Task: estimate the GGA-PBEsol result for Mn2IrZn2PtAl2 (P-4m2, #115).
Answer: magnetic moment 0.87 Bohr magnetons per atom

Q: What does r²SCAN give for Fe2IrRh3Pt3 (Cm, #8) (+1.5% (010) biaxial strain) (remark: not the ground state)?
A: The magnetic moment is 0.95 Bohr magnetons per atom.

Q: What does LDA+SOC give for 1T-MnTe2 (P-3m1)?
A: The magnetic moment is 0.89 Bohr magnetons per atom.

Task: estimate the HSE result for VBAsO (P4/nmm, #129).
Answer: magnetic moment 0.66 Bohr magnetons per atom

Q: What does MS-B86bl give for Mo3VS8 (P-6m2, #187) (-1.5% (0001) biaxial strain)?
A: The magnetic moment is 0.08 Bohr magnetons per atom.

Task: estimate the GGA-PBEsol result for Hf4TiV (Amm2).
Answer: magnetic moment 0.31 Bohr magnetons per atom

Task: estimate the DFT-LDA result for CoNi4 (I4/m, #87) (under +4.5% shear between [110] and [001]).
Answer: magnetic moment 0.80 Bohr magnetons per atom

Task: estimate the r²SCAN result for Co7Rh (I4/mmm, #139).
Answer: magnetic moment 1.80 Bohr magnetons per atom

Task: estimate the vdW-DF2 result for CuFe3PtNi (Pm, #6).
Answer: magnetic moment 1.47 Bohr magnetons per atom

Q: What does OFR2 give for Ir5Co (Amm2, #38) (parallel spin alignment)?
A: The magnetic moment is 0.31 Bohr magnetons per atom.

Task: estimate the DFT-LDA result for Zr3VO (Cmcm, #63) (AFM stacking of FM (001) layers).
Answer: magnetic moment 0.00 Bohr magnetons per atom

Q: What does r²SCAN give for VAu2 (Cmcm, #63) ([100] axis strained uniaxially by -1.5%)?
A: The magnetic moment is 0.00 Bohr magnetons per atom.

Task: estimate the r²SCAN result for Fe3Ge (Pm-3m).
Answer: magnetic moment 1.96 Bohr magnetons per atom
In the lab, it shows a saturation moment per atom of 1.65 μB (cubic L1_2 (ε1), 0 K).

Task: estimate the GGA-PBEsol result for full-Heusler Co2MnGa ([110] axis strained uniaxially by -2.4%).
Answer: magnetic moment 1.02 Bohr magnetons per atom
When unstrained Co2MnGa (L21, Fm-3m) is measured, the saturation moment per atom is 1.01 μB (spontaneous magnetisation at 4.2 or 5 K).

Task: estimate the mTASK result for Ag3Co5 (Pmm2, #25).
Answer: magnetic moment 1.24 Bohr magnetons per atom

Task: estimate the r2SCAN+rVV10 result for C10H10FeN4O10 (P-1) (at 3 GPa).
Answer: magnetic moment 0.11 Bohr magnetons per atom

Q: What does r²SCAN give for Cs2InCrBr6 (Fm-3m) (remark: not the ground state)?
A: The magnetic moment is 0.30 Bohr magnetons per atom.

Q: What does HSE give for H4NiO2Br2 (C2/m, #12)?
A: The magnetic moment is 0.22 Bohr magnetons per atom.

Q: What does HSE give for Rb2CoF6 (Fm-3m, #225) ([001] axis strained uniaxially by -2.4%)?
A: The magnetic moment is 0.11 Bohr magnetons per atom.

Task: estimate the GGA-PBEsol result for MnNi3 (I4/mmm).
Answer: magnetic moment 1.11 Bohr magnetons per atom
When MnNi3 (Cu3Au type, Pm-3m) is measured, the saturation moment per atom is 1.1 μB (0 K, ordered state).

Q: What does SOGGA11 give for ErFeC2 (Amm2, #38)?
A: The magnetic moment is 0.85 Bohr magnetons per atom.

Q: What does GGA-PBEsol give for Ba6Re2N6O (R-3, #148) (-1.6% (0001) biaxial strain) (remark: doubtful)?
A: The magnetic moment is 0.07 Bohr magnetons per atom.

Task: estimate the r2SCAN+rVV10 result for Sn2NiF6 (P-3, #147) (AFM stacking of FM (10-11) layers).
Answer: magnetic moment 0.00 Bohr magnetons per atom

Task: estimate the WC result for Pb2NiF6 (P-3m1, #164).
Answer: magnetic moment 0.22 Bohr magnetons per atom

Task: estimate the MS-PBEl result for C20H12N4NiS8 (P-1, #2).
Answer: magnetic moment 0.02 Bohr magnetons per atom

Q: What does HISS give for CdLa2MnO6 (R-3, #148)?
A: The magnetic moment is 0.30 Bohr magnetons per atom.

Task: estimate the r²SCAN result for CsRb2MnO4 (I-42m, #121) (at 1.5 gigapascals).
Answer: magnetic moment 0.25 Bohr magnetons per atom

Task: estimate the GGA-PBEsol result for MnAs (Pnma, #62).
Answer: magnetic moment 0.80 Bohr magnetons per atom
Experimentally, MnAs (P63/mmc) has a saturation moment per atom of 1.65 μB (0 K, absolute saturation).

Task: estimate the GGA-PBEsol result for Co3Ni7 (Amm2, #38).
Answer: magnetic moment 0.94 Bohr magnetons per atom

Task: estimate the SCAN+rVV10 result for CsK2RhO2 (I4/mmm) (+3% biaxial strain in the (001) plane, other dimensions held).
Answer: magnetic moment 0.33 Bohr magnetons per atom

Q: What does GGA-PBEsol give for YMn2Co2 (I4/mmm) (+1% biaxial strain in the (110) plane) (remark: doubtful)?
A: The magnetic moment is 0.00 Bohr magnetons per atom.

Task: estimate the BLYP result for Ti2W2AgCu5 (P4mm, #99).
Answer: magnetic moment 0.00 Bohr magnetons per atom